DFT results

| crystal | symmetry | functional | distance to the next valence band [eV] |
|---|---|---|---|
| Ru2ZrGe | No. 225 | r2SCAN | 0.00 |
| adamite (Zn2(AsO4)(OH)) | - | r2SCAN | 0.00 |
| CsBr4 | No. 14 | r²SCAN+rVV10 | 0.00 |
| BaLaGaS4 | No. 11 | r²SCAN+rVV10 | 0.30 |
| CaAlPO | Pmc21 | r2SCAN | 0.17 |
| C12H23N2P | No. 36 | r²SCAN+rVV10 | 0.00 |
| K2SCl4 | No. 139 | r²SCAN+rVV10 | 0.70 |
| C8H20N2O2Sn | No. 41 | r²SCAN+rVV10 | 0.14 |
| C9H7NS2 | P21/c | r²SCAN+rVV10 | 0.00 |
| Li2TlBi3S6 | No. 12 | r2SCAN | 0.62 |
| C10H11ClO4S | No. 4 | r²SCAN+rVV10 | 0.00 |
| strontium arsenate | No. 14 | r2SCAN | 0.00 |
| Ba2NbO(PO4)2F | No. 4 | r2SCAN | 0.00 |
| Rb2KAgO | No. 123 | r²SCAN+rVV10 | 0.00 |
| ordered InAs0.5P0.5 | No. 122 | r²SCAN+rVV10 | 0.00 |
| ZnAlF5 | No. 15 | r2SCAN | 0.00 |
| Cs2Pt(CN)4Br2 | C2/c | r2SCAN | 0.00 |
| BaSc2Se4 | No. 62 | r²SCAN+rVV10 | 0.04 |
| Pr3NbO4Cl6 | No. 176 | r2SCAN | 0.00 |
| Cd3O2(SO4) | No. 2 | r2SCAN | 0.17 |
| Ca3GaN3 | Cmce | r2SCAN | 0.00 |
| Cs7NaSi8 | Pa-3 | r2SCAN | 0.00 |
| PaCu4Ag | No. 216 | r2SCAN | 1.10 |
| Li2ScReN4 | No. 24 | r2SCAN | 0.48 |
| sodium stannate | No. 12 | r2SCAN | 0.00 |
| Cs2SeF6 | No. 164 | r2SCAN | 2.15 |
| (C6H8N2)(C6Br2F4) | No. 2 | r²SCAN+rVV10 | 0.06 |
| C40H34N4 | P-1 | r²SCAN+rVV10 | 0.48 |
| C2H7NS | No. 9 | r²SCAN+rVV10 | 0.16 |
| LiBi2TaS6 | No. 146 | r2SCAN | 0.33 |
| C10H13Cl2NO4 | No. 2 | r²SCAN+rVV10 | 0.09 |
| CsSrScBr6 | No. 163 | r²SCAN+rVV10 | 0.00 |